BiAs3S6 (P21/m)
functional: r²SCAN+rVV10 shifted to the HSE06 gap
refractive index n (λ → ∞): 3.50
ε_∞: 12.3
index of refraction n for 589 nm light: 4.48
birefringence in the long-wavelength limit: 0.603
optical birefringence at 589 nm: 1.547
photon energy hν at the 1 per micron onset of direct absorption: 1.69 eV

Cu2MgGeTe4 (I-42m, tetragonal)
functional: r²SCAN+rVV10 shifted to the HSE06 gap
refractive index n (λ → ∞): 3.28
ε_∞: 10.8
index of refraction n for 589 nm light: 2.87
birefringence in the long-wavelength limit: 0.219
optical birefringence at 589 nm: 0.049
photon energy hν at the 1 per micron onset of direct absorption: 0.98 eV

CoRhIO6 (P-31c, trigonal)
functional: r²SCAN shifted to the HSE06 gap
refractive index n (λ → ∞): 2.38
ε_∞: 5.68
index of refraction n for 589 nm light: 2.52
birefringence in the long-wavelength limit: 0.274
optical birefringence at 589 nm: 0.333
photon energy hν at the 1 per micron onset of direct absorption: 3.14 eV

K3MoO(SH)S3 (Pmn21, orthorhombic)
functional: r²SCAN+rVV10 shifted to the HSE06 gap
refractive index n (λ → ∞): 2.07
ε_∞: 4.28
index of refraction n for 589 nm light: 2.22
birefringence in the long-wavelength limit: 0.153
optical birefringence at 589 nm: 0.236
V-number: 7.5

NaSnBrF2 (P21/m, monoclinic)
functional: r²SCAN shifted to the HSE06 gap
refractive index n (λ → ∞): 1.86
ε_∞: 3.46
index of refraction n for 589 nm light: 1.92
birefringence in the long-wavelength limit: 0.183
optical birefringence at 589 nm: 0.219
V-number: 19

Hf2ZrNi4Bi4 (I-42m)
functional: r²SCAN shifted to the HSE06 gap
refractive index n (λ → ∞): 4.45
ε_∞: 19.8
index of refraction n for 589 nm light: 4.96
birefringence in the long-wavelength limit: 0.075
optical birefringence at 589 nm: 0.481
photon energy hν at the 1 per micron onset of direct absorption: 1.20 eV

TlZnBr3 (P1)
functional: r²SCAN shifted to the HSE06 gap+SOC
refractive index n (λ → ∞): 2.03
ε_∞: 4.11
index of refraction n for 589 nm light: 2.10
birefringence in the long-wavelength limit: 0.069
optical birefringence at 589 nm: 0.083
V-number: 19

SrCu4S3 (Cmcm, orthorhombic)
functional: r²SCAN shifted to the HSE06 gap
refractive index n (λ → ∞): 2.90
ε_∞: 8.41
index of refraction n for 589 nm light: 3.12
birefringence in the long-wavelength limit: 0.249
optical birefringence at 589 nm: 0.219
photon energy hν at the 1 per micron onset of direct absorption: 1.38 eV

C13H22N2O (P-1, triclinic)
functional: r²SCAN+rVV10 shifted to the HSE06 gap
refractive index n (λ → ∞): 1.62
ε_∞: 2.63
index of refraction n for 589 nm light: 1.64
birefringence in the long-wavelength limit: 0.075
optical birefringence at 589 nm: 0.081
V-number: 65

PbHfSi2O7 (C2)
functional: r²SCAN shifted to the HSE06 gap+SOC
refractive index n (λ → ∞): 1.91
ε_∞: 3.64
index of refraction n for 589 nm light: 1.94
birefringence in the long-wavelength limit: 0.073
optical birefringence at 589 nm: 0.078
V-number: 34

Ni(NO3)2 (Pa-3)
functional: r²SCAN+U shifted to the HSE06 gap
refractive index n (λ → ∞): 1.73
ε_∞: 2.98
index of refraction n for 589 nm light: 1.76
V-number: 34
photon energy hν at the 1 per micron onset of direct absorption: 5.56 eV
calculated optical absorption onset relative to E_g: 0.29 eV

PmYCl3 (C2/m, monoclinic)
functional: r²SCAN+rVV10 shifted to the HSE06 gap
refractive index n (λ → ∞): 2.75
ε_∞: 7.54
index of refraction n for 589 nm light: 2.10
birefringence in the long-wavelength limit: 0.296
optical birefringence at 589 nm: 0.937
photon energy hν at the 1 per micron onset of direct absorption: 1.26 eV

CsCaHCl2 (P4/mmm, tetragonal)
functional: r²SCAN+rVV10 shifted to the HSE06 gap
refractive index n (λ → ∞): 1.68
ε_∞: 2.82
index of refraction n for 589 nm light: 1.71
birefringence in the long-wavelength limit: 0.021
optical birefringence at 589 nm: 0.024
V-number: 38

BiSc3S6 (P21/m, monoclinic)
functional: r²SCAN shifted to the HSE06 gap
refractive index n (λ → ∞): 2.93
ε_∞: 8.60
index of refraction n for 589 nm light: 3.25
birefringence in the long-wavelength limit: 0.063
optical birefringence at 589 nm: 0.098
photon energy hν at the 1 per micron onset of direct absorption: 2.84 eV

Al4TiO8 (C2/m, monoclinic)
functional: r²SCAN shifted to the HSE06 gap
refractive index n (λ → ∞): 1.82
ε_∞: 3.32
index of refraction n for 589 nm light: 1.85
birefringence in the long-wavelength limit: 0.091
optical birefringence at 589 nm: 0.105
V-number: 36

LaO(NO3) (Pmmn, orthorhombic)
functional: r²SCAN shifted to the HSE06 gap
refractive index n (λ → ∞): 1.87
ε_∞: 3.51
index of refraction n for 589 nm light: 1.91
birefringence in the long-wavelength limit: 0.181
optical birefringence at 589 nm: 0.200
V-number: 32

FrFeF6 (R-3m)
functional: r²SCAN+U shifted to the HSE06 gap
refractive index n (λ → ∞): 1.70
ε_∞: 2.90
index of refraction n for 589 nm light: 1.76
birefringence in the long-wavelength limit: 0.008
optical birefringence at 589 nm: 0.010
V-number: 17

C12H14Cl2N2Sn (P21/c)
functional: r²SCAN+rVV10 shifted to the HSE06 gap
refractive index n (λ → ∞): 1.80
ε_∞: 3.25
index of refraction n for 589 nm light: 1.86
birefringence in the long-wavelength limit: 0.209
optical birefringence at 589 nm: 0.231
V-number: 20

C8H8Cl2CuN4O8 (C2/c)
functional: r²SCAN+rVV10 shifted to the HSE06 gap
refractive index n (λ → ∞): 1.71
ε_∞: 2.93
index of refraction n for 589 nm light: 1.74
birefringence in the long-wavelength limit: 0.117
optical birefringence at 589 nm: 0.125
V-number: 32

LaSnF7 (P21)
functional: r²SCAN shifted to the HSE06 gap
refractive index n (λ → ∞): 1.45
ε_∞: 2.10
index of refraction n for 589 nm light: 1.46
birefringence in the long-wavelength limit: 0.014
optical birefringence at 589 nm: 0.015
V-number: 82

BaSiTeO6 (P312, trigonal)
functional: r²SCAN shifted to the HSE06 gap
refractive index n (λ → ∞): 1.77
ε_∞: 3.14
index of refraction n for 589 nm light: 1.79
birefringence in the long-wavelength limit: 0.035
optical birefringence at 589 nm: 0.038
V-number: 51

Cs2KBP2 (C2/m, monoclinic)
functional: r²SCAN+rVV10 shifted to the HSE06 gap
refractive index n (λ → ∞): 2.13
ε_∞: 4.54
index of refraction n for 589 nm light: 2.36
birefringence in the long-wavelength limit: 0.278
optical birefringence at 589 nm: 0.456
photon energy hν at the 1 per micron onset of direct absorption: 2.73 eV

Cs2RbYF6 (Fm-3m, cubic)
functional: r²SCAN shifted to the HSE06 gap
refractive index n (λ → ∞): 1.46
ε_∞: 2.14
index of refraction n for 589 nm light: 1.47
V-number: 87
photon energy hν at the 1 per micron onset of direct absorption: 8.50 eV
calculated optical absorption onset relative to E_g: 0.08 eV

V(OH)F (P212121, orthorhombic)
functional: r²SCAN+U shifted to the HSE06 gap
refractive index n (λ → ∞): 1.69
ε_∞: 2.86
index of refraction n for 589 nm light: 1.72
birefringence in the long-wavelength limit: 0.017
optical birefringence at 589 nm: 0.021
V-number: 42

BaCuAsS4 (I-4, tetragonal)
functional: r²SCAN+rVV10 shifted to the HSE06 gap
refractive index n (λ → ∞): 2.48
ε_∞: 6.16
index of refraction n for 589 nm light: 2.95
birefringence in the long-wavelength limit: 0.261
optical birefringence at 589 nm: 0.094
photon energy hν at the 1 per micron onset of direct absorption: 2.12 eV

TlZnRuF6 (Imma, orthorhombic)
functional: r²SCAN shifted to the HSE06 gap
refractive index n (λ → ∞): 1.67
ε_∞: 2.78
index of refraction n for 589 nm light: 1.70
birefringence in the long-wavelength limit: 0.037
optical birefringence at 589 nm: 0.056
photon energy hν at the 1 per micron onset of direct absorption: 2.92 eV

Rb2NpF7 (C2/c)
functional: r²SCAN shifted to the HSE06 gap
refractive index n (λ → ∞): 1.59
ε_∞: 2.54
index of refraction n for 589 nm light: 1.62
birefringence in the long-wavelength limit: 0.056
optical birefringence at 589 nm: 0.060
V-number: 35

Na3Mn2USe6 (C2/m, monoclinic)
functional: r²SCAN shifted to the HSE06 gap
refractive index n (λ → ∞): 2.63
ε_∞: 6.90
index of refraction n for 589 nm light: 2.58
birefringence in the long-wavelength limit: 0.308
optical birefringence at 589 nm: 0.239
photon energy hν at the 1 per micron onset of direct absorption: 1.52 eV

Ba3LaInW2O12 (R3m, rhombohedral)
functional: r²SCAN shifted to the HSE06 gap
refractive index n (λ → ∞): 2.15
ε_∞: 4.63
index of refraction n for 589 nm light: 2.21
birefringence in the long-wavelength limit: 0.038
optical birefringence at 589 nm: 0.041
V-number: 27

Ca3MgFe2(CO3)6 (P-1, triclinic)
functional: r²SCAN+U shifted to the HSE06 gap
refractive index n (λ → ∞): 1.70
ε_∞: 2.88
index of refraction n for 589 nm light: 1.72
birefringence in the long-wavelength limit: 0.197
optical birefringence at 589 nm: 0.210
V-number: 51

K2SrU2O7 (I4/mmm, tetragonal)
functional: r²SCAN+U shifted to the HSE06 gap
refractive index n (λ → ∞): 1.89
ε_∞: 3.56
index of refraction n for 589 nm light: 1.92
birefringence in the long-wavelength limit: 0.066
optical birefringence at 589 nm: 0.067
V-number: 33

Rb3TlTe2O8 (P-3m1)
functional: r²SCAN shifted to the HSE06 gap
refractive index n (λ → ∞): 1.80
ε_∞: 3.25
index of refraction n for 589 nm light: 1.86
birefringence in the long-wavelength limit: 0.048
optical birefringence at 589 nm: 0.051
V-number: 17